Calculated properties

With r2SCAN meta-GGA, we obtain for the (11-20) surface of PbSbAsO6 (P312) (10.4 Å film) an ionization energy of 7.55 eV. With r2SCAN meta-GGA, we obtain for the (100) surface of GeSi5 (I-4m2) (7.7 Å film, hydrogen-capped) an ionization energy of 4.84 eV. When SnO (P4/nmm) is measured, the ionisation energy is 4.65 eV (film, p-type, measured in air, photoelectron spectroscopy in air). Calculations on a sheet of SnO (Pmn21) (2 layers) with revTPSS yield an ionization energy of 5.23 eV. With HSE06 hybrid DFT, we obtain for anti-K2NiF4-type Ca4P2O (100) (6.7-Å-thick slab) (remark: doubtful: the step to a band edge, which was taken from another method's bands, may not hold here) an ionization energy of 3.34 eV. Calculations on HgZn2Mg3O6 (100) (C2) (14.7-Å-thick slab) with PBE+U+D3(BJ) yield an ionization energy of 6.02 eV. With DFT (PBE), we obtain for elemental silicon (110) (17.4-Å-thick slab passivated with hydrogen) an ionization energy of 4.65 eV. With DFT (PBE), we obtain for the (11-20) surface of Ga3Al2P5 (R3m) (5.8 Å film) an ionization energy of 5.55 eV. Experimentally, SiO2 (amorphous) has an ionisation energy of 9.4 eV. With DFT (PBEsol), we obtain for the (0001) surface of α-quartz SiO2 (P3221) (5.5 Å film) an ionization energy of 8.25 eV.